Task: estimate the DFT-LDA result for the (10-10) Hf<sub>2</sub>NiAsP surface (P6<sub>3</sub>/mmc) (9.8 Å thick film) (remark: doubtful: it includes the strain energy of another functional's geometry).
Answer: surface energy γ 2.24 J/m2

Q: What does AM05 give for the (100) surface of HfRhNiZn (I-4m2) (10.1 Å film) (remark: doubtful: it includes the strain energy of another functional's geometry)?
A: The surface energy γ is 2.39 J/m2.